{"formula": "CrAgTe2(11-20)", "sg": "P-3m1, trigonal", "case": "8.3 Å slab", "xc": "DFT (PBEsol)", "net moment [μB/atom]": 0.75}
{"formula": "FeB4", "sg": "Pnnm", "case": "(010) surface, 5.3 Å film", "xc": "DFT (r2SCAN)", "net moment [μB/atom]": 0.21}
{"formula": "Heusler FeCo2Ge", "sg": "Fm-3m", "case": "(110) surface, 8.0 Å film", "xc": "DFT (PBEsol)", "net moment [μB/atom]": 1.28}
{"formula": "CuCo(10-10)", "sg": "P-3m1, trigonal", "case": "8.6 Å slab", "xc": "DFT (PBEsol)", "net moment [μB/atom]": 0.80}
{"formula": "CuNi2Co(110)", "sg": "Pmm2, orthorhombic", "case": "6.0 Å slab", "xc": "DFT (PBEsol)", "net moment [μB/atom]": 0.73}
{"formula": "MnVN(110)", "sg": "I4_1md, tetragonal", "case": "5.6 Å slab", "xc": "DFT (PBE)", "net moment [μB/atom]": 0.44}
{"formula": "Mn2ZrSnO6", "sg": "R3", "xc": "DFT (PBE)", "remark": "not the ground state", "net moment [μB/atom]": 1.00}
{"formula": "YMnAs2", "sg": "P4/nmm", "xc": "DFT (PBE)", "net moment [μB/atom]": 0.47}